DFT results

Compound  Symmetry  Theory  Result
V4Fe5Al  P4/mmm  r2SCAN meta-GGA  field gradient Vzz (Al) -0.95 ×10²¹ V/m²; field gradient's asymmetry (Al) 0.00; quadrupole coupling size (Al) 3.38 MHz; highest NQR line (Al) 1.01 MHz
Tl2MnScO6  P1  r2SCAN meta-GGA  electrons per atom (filled shells, Tl 6s) 0.8; band centre from the valence band top (filled shells, Tl 6s) -6.48 eV; electrons per atom (filled shells, Tl 6p) 0.7; band centre from the valence band top (filled shells, Tl 6p) -4.19 eV; electrons per atom (filled shells, Mn 3d) 4.9; band centre from the valence band top (filled shells, Mn 3d) -3.13 eV